First-principles data

## Pt₂Pd₂Mg [Immm]
r²SCAN results
remark: without LO-TO splitting
ω_max(Γ): 277 1/cm

## Ni₂Cl₅F₃ [Cm]
PBEsol results
remark: not the ground state; without LO-TO splitting
ω_max(Γ): 584 1/cm

## Na₂Pb₂S₃ [C2/m]
LDA results
remark: without LO-TO splitting
ω_max(Γ): 274 1/cm

## TaNb₅S₆ [P3̄1m]
r²SCAN results
remark: without LO-TO splitting
ω_max(Γ): 377 1/cm

## As₂S₂Se [R3̄m]
rVV10 results
remark: without LO-TO splitting
ω_max(Γ): 299 1/cm

## TiTa₂Ru [F4̄3m], under an applied pressure of 9 GPa
PET-OMat-S (machine-learned potential) results
remark: without LO-TO splitting
ω_max(Γ): 259 1/cm

## Pb₄CGe₃ [P4̄m2], biaxially strained by +3% in the (001) plane, cell otherwise fixed
HSE06 results
remark: without LO-TO splitting
ω_max(Γ): 371 1/cm

## LaScO₃ [R3c]
r²SCAN results
remark: without LO-TO splitting
ω_max(Γ): 689 1/cm

## EuMn2P2 [P-3m1], on the lattice of EuMn2As2
PET-OMat-S (machine-learned potential) results
remark: without LO-TO splitting
ω_max(Γ): 353 1/cm

## CrAs₂ [P6₃/mmc]
MACE-MPA-0 (machine-learned potential) results
remark: doubtful: it relaxed to a cell whose proportions differ from the given one's by over 8%; without LO-TO splitting
ω_max(Γ): 214 1/cm

## Ti₃S₅Se [Cm], at the lattice parameters of Ge₃S₅Se
r²SCAN+rVV10 results
remark: without LO-TO splitting
ω_max(Γ): 370 1/cm

## WS3 [Im-3]
PBEsol results
remark: without LO-TO splitting
ω_max(Γ): 461 1/cm